Computed values

According to r2SCAN+rVV10, the (110) surface of Pb6S5Te [P2/m, monoclinic] (3.7 Å thin film) has an ionisation energy of 4.36 eV.

According to MACE-MPA-0 (machine-learned potential), the (110) surface of Ta2Se3 [P2_1/m, monoclinic] (5.9 Å thin film) has a surface energy of 0.32 J m-2.

According to LDA, the (100) surface of Cs2MgCl4 [I4/mmm, tetragonal] (10.1 Å thin film) has a calculated energy band gap of 4.48 eV.

At the r²SCAN level, LaAuS2 [Pc, monoclinic] shows a cell parameter a of 4.494 Å, a length of lattice vector b of 9.184 Å and a length of lattice vector c of 7.093 Å.

According to PBEsol, Ca substituting for Sr (10-fold site) in Sr3AlO4F [I4/mcm] (1 in 12) has a substitution energy E_sub of 0.39 eV.

At the HISS level, a neutral C interstitial in Ru5Pt7 [Cm] (36-atom cell) shows a mean density of states in a window of roughly ±0.4 eV centred on EF of 0.644 states/eV per atom.

According to HSE06, CdZn2SSe2 [C222, orthorhombic] has a volume of 21.4 Å^3/atom.

According to r2SCAN+SOC, a neutral Se vacancy (V_Se) (site 4 of 5) in Ti3Se5 [P-1, triclinic] (32-atom simulation cell) has a mean density of states in a window of roughly ±0.4 eV centred on EF of 0.710 states/eV per atom.

According to PBEsol, Pd3Ni5 [R-3m, rhombohedral] has a mean density of states in a window of roughly ±0.4 eV centred on EF of 1.499 states/eV per atom, an electron spin polarization in an energy window around EF of -61.05 % and a largest local spin magnetic moment μ_spin of 0.785 Bohr magnetons.

According to optB88-vdW, Bi substituting for Sb in In3Ga3As5Sb [Pmm2] (1 in 4) (remark: doubtful: it includes the strain energy of another functional's geometry) has a substitution energy E_sub of 0.40 eV.

At the LDA level, Ga substituting for Zn (site 1 of 3) in Sc2Zn3O6 [R3m] (1 in 9) shows a calculated widest gap in the density of states around EF of 1.711 eV and a calculated E_LUMO − E_HOMO of 0.000 eV.

At the r2SCAN+D3(BJ) level, a sheet of AsSBr [P21/m] (1 layer) shows a formation energy from the elements of -0.35 eV per atom.

At the TM level, a Ge-for-Sn substitution (Ge_Sn) in L12 Ni3Sn (1 out of 8) shows a substitution energy E_sub of -0.18 eV.

At the r²SCAN level, the (100) surface of Ta3W2Mo3 [Immm, orthorhombic] (8.0 Å thin film) shows a surface energy of 3.69 J m-2.

According to HSE06, ordered SrZn0.75Hg0.25O2 [R-3m, rhombohedral] has a formation energy from the elements of -1.97 eV per atom.

According to r2SCAN+D3(BJ)-ATM, a Se-for-P substitution (Se_P) (6-fold site) in KZn4P3 [R-3m, rhombohedral] (1 out of 12) has a calculated widest gap in the density of states around EF of 0.526 eV and a calculated E_LUMO − E_HOMO of 0.000 eV.